amorphous HfO2 on amorphous InGaZn4O7, O atom (bonded to 1 H at 0.97 Å and 2 Hf at 2.24 to 2.31 Å; bonded to the added H; 0.3 Å into the amorphous HfO2 from the interface) at an O vacancy with added 2 H (charge +4; 0.5 Å into the amorphous InGaZn4O7 from the interface) in a stack by DFT-HSE06 (remark: one small model of the interface; includes a wider rearrangement of the stack; an unsure alignment; atoms move off their sites; the passivant doesn't stay bonded at the defect; the defect has rebonded away from its first site) → oxygen partial atomic charge (IAO scheme, ground state) -0.84 e